DFT results

## interstitial H in amorphous In-Ga-Mg oxide (In:Ga:Mg = 1:1:1)
HISS results
remark: a learned potential made the glass; the activation energy is too high, to judge by measurements on In-Ga-Zn oxides
standard deviation across samples of the long-range diffusion barrier starting from the lowest-energy site, charge +1: 0.32 eV